Within LDA on rescaled PBEsol geometries, the step edge parallel to [1-210] (vicinal tilt toward (10-10)) between (10-11) terraces of Ru (P6_3/mmc) (unreconstructed, terrace ending in a close pair of planes, one layer high, from the vicinal (30-32) surface with terraces 13.4 Å wide, lowest-energy edge termination in PBEsol, whose least coordinated atom is Ru with 8 neighbours) (remark: the same calculation in r2SCAN+rVV10 missed its lab check; depends on the convention for the terraces' area, here their perpendicular projection) is found to have a step energy per repeat unit along the edge of 311 meV and a step energy per unit length of 116.1 meV/Å. The surface step with line direction [001] on the (110) plane of NiAl (Pm-3m) (unreconstructed, one layer high, from the vicinal (430) surface with terraces 14.2 Å wide, second lowest-energy edge termination in PBEsol at midway chemical potentials, whose least coordinated atom is Ni with 8 neighbours, with 0.5 fewer Al atoms per period than the crystal and its terraces would have) was studied in RPBE on rescaled PBEsol geometries (remark: the same calculation in r2SCAN+rVV10 missed its lab check), where its step-edge formation energy per repeat (Δμ at the centre of the window between the elemental limits) equals 730 meV, its step line energy at the midpoint of the chemical potential range bounded by the pure elements equals 250.4 meV/Å, its step formation energy per period in the Ni-rich limit (μ_Ni of pure Ni) equals 408 meV and its step formation energy per period in the Al-rich limit (μ_Al of pure Al) equals 1052 meV. Within r²SCAN+rVV10 on rescaled PBEsol geometries, the open [11-2] step on the (111) surface of CoSi2 (fluorite structure, unreconstructed, terrace ending in a whole Si-Co-Si layer, one layer high, from the vicinal (375) surface with terraces 9.4 Å wide, lowest-energy edge termination in PBEsol at midway chemical potentials, whose least coordinated atom is Si with 5 neighbours, with 1 more Si atom per period than the crystal and its terraces would have) (remark: this method missed its lab check) is found to have a step-edge formation energy per repeat (Δμ at the centre of the window between the elemental limits) of 1365 meV, a step line energy at the midpoint of the chemical potential range bounded by the pure elements of 209.9 meV/Å, a step formation energy per period in the Co-rich limit (μ_Co of pure Co) of 1689 meV and a step formation energy per period in the Si-rich limit (μ_Si of pure Si) of 1040 meV.